{"compound": "gaseous NiCl2(C2H4)", "system": "name: dichloro(ethylene)nickel", "method": "binary-encounter-Bethe (BEB) theory on G0W0 levels//ωB97X-D3(BJ)", "remark": "not checked against measurements", "electron-impact ionization rate coefficient (Maxwellian electrons, kT = 2 eV) [m³/s]": 2.9e-16, "electron-impact ionization rate coefficient (Maxwellian electrons, kT = 3 eV) [m³/s]": 2.7e-15, "electron-impact ionization rate coefficient (Maxwellian electrons, kT = 5 eV) [m³/s]": 1.8e-14, "electron-impact ionization rate coefficient (Maxwellian electrons, kT = 10 eV) [m³/s]": 9.9e-14}
{"compound": "gaseous SeI4", "system": "name: selenium tetraiodide", "method": "binary-encounter-Bethe (BEB) theory on G0W0 levels//ωB97X-D3(BJ)", "remark": "not checked against measurements", "electron-impact ionization rate coefficient (Maxwellian electrons, kT = 2 eV) [m³/s]": 2.1e-15, "electron-impact ionization rate coefficient (Maxwellian electrons, kT = 3 eV) [m³/s]": 1.3e-14, "electron-impact ionization rate coefficient (Maxwellian electrons, kT = 5 eV) [m³/s]": 6.7e-14, "electron-impact ionization rate coefficient (Maxwellian electrons, kT = 10 eV) [m³/s]": 2.7e-13}
{"compound": "gaseous Ru(CNMe)", "system": "name: (methyl isocyanide)ruthenium", "method": "binary-encounter-Bethe (BEB) theory on G0W0 levels//ωB97X-D3(BJ)", "remark": "not checked against measurements", "electron-impact ionization rate coefficient (Maxwellian electrons, kT = 2 eV) [m³/s]": 3e-15, "electron-impact ionization rate coefficient (Maxwellian electrons, kT = 3 eV) [m³/s]": 1.3e-14, "electron-impact ionization rate coefficient (Maxwellian electrons, kT = 5 eV) [m³/s]": 4.8e-14, "electron-impact ionization rate coefficient (Maxwellian electrons, kT = 10 eV) [m³/s]": 1.7e-13}
{"compound": "gaseous Pd(O2CH)", "system": "name: (formato)palladium", "method": "binary-encounter-Bethe (BEB) theory on G0W0 levels//ωB97X-D3(BJ)", "remark": "not checked against measurements", "electron-impact ionization rate coefficient (Maxwellian electrons, kT = 2 eV) [m³/s]": 3.5e-16, "electron-impact ionization rate coefficient (Maxwellian electrons, kT = 3 eV) [m³/s]": 2.7e-15, "electron-impact ionization rate coefficient (Maxwellian electrons, kT = 5 eV) [m³/s]": 1.7e-14, "electron-impact ionization rate coefficient (Maxwellian electrons, kT = 10 eV) [m³/s]": 8.3e-14}
{"compound": "gaseous SnMe2(OH)2", "system": "name: dihydroxodimethyltin", "method": "binary-encounter-Bethe (BEB) theory on G0W0 levels//ωB97X-D3(BJ)", "remark": "not checked against measurements", "electron-impact ionization rate coefficient (Maxwellian electrons, kT = 2 eV) [m³/s]": 2.3e-16, "electron-impact ionization rate coefficient (Maxwellian electrons, kT = 3 eV) [m³/s]": 2.2e-15, "electron-impact ionization rate coefficient (Maxwellian electrons, kT = 5 eV) [m³/s]": 1.6e-14, "electron-impact ionization rate coefficient (Maxwellian electrons, kT = 10 eV) [m³/s]": 9.2e-14}
{"compound": "gaseous CH2NH2", "system": "name: aminomethyl radical", "method": "binary-encounter-Bethe (BEB) theory on G0W0 levels//ωB97X-D3(BJ)", "remark": "not checked against measurements", "electron-impact ionization rate coefficient (Maxwellian electrons, kT = 2 eV) [m³/s]": 4.1e-16, "electron-impact ionization rate coefficient (Maxwellian electrons, kT = 3 eV) [m³/s]": 2.1e-15, "electron-impact ionization rate coefficient (Maxwellian electrons, kT = 5 eV) [m³/s]": 9.9e-15, "electron-impact ionization rate coefficient (Maxwellian electrons, kT = 10 eV) [m³/s]": 4.4e-14}
{"compound": "gaseous Mo(NtBu)2H2", "system": "name: bis(tert-butylimido)dihydridomolybdenum", "method": "binary-encounter-Bethe (BEB) theory on G0W0 levels//ωB97X-D3(BJ)", "remark": "not checked against measurements", "electron-impact ionization rate coefficient (Maxwellian electrons, kT = 2 eV) [m³/s]": 8.3e-16, "electron-impact ionization rate coefficient (Maxwellian electrons, kT = 3 eV) [m³/s]": 6.9e-15, "electron-impact ionization rate coefficient (Maxwellian electrons, kT = 5 eV) [m³/s]": 4.5e-14, "electron-impact ionization rate coefficient (Maxwellian electrons, kT = 10 eV) [m³/s]": 2.4e-13}
{"compound": "gaseous ScOF", "system": "name: fluorooxoscandium", "method": "binary-encounter-Bethe (BEB) theory on G0W0 levels//ωB97X-D3(BJ)", "remark": "not checked against measurements", "electron-impact ionization rate coefficient (Maxwellian electrons, kT = 2 eV) [m³/s]": 2.1e-16, "electron-impact ionization rate coefficient (Maxwellian electrons, kT = 3 eV) [m³/s]": 1.6e-15, "electron-impact ionization rate coefficient (Maxwellian electrons, kT = 5 eV) [m³/s]": 1e-14, "electron-impact ionization rate coefficient (Maxwellian electrons, kT = 10 eV) [m³/s]": 4.9e-14}